Computed values

compound, space group, experimental value, method, formation energy from the elements [eV/atom]
CsRb2InBr4, P2/m, -, PET-OMat-S (machine-learned potential), -1.60
Mg₃CdZn₂S₆, No. 156, -, r2SCAN, -1.29
Ag₂ZnI₄ (silver tetraiodozincate), No. 82, -, PBEsol+D3(BJ), -0.62
BiPO₄ (bismuth(III) phosphate), No. 63, "BiPO4 (monoclinic, P21/c): formation enthalpy = -1173 kJ/mol", optB86b-vdW, -2.12